DFT results

| Compound | Space group | Case | Functional | Remark | Result |
|---|---|---|---|---|---|
| Al2RuO6 | P42/mnm | neutral O vacancy, O-rich | r2SCAN | - | formation energy 1.68 eV |
| Mg2Ti3O8 | P63mc | (0001) surface | r2SCAN | may be polar | surface energy per unit area 1.15 J/m2 |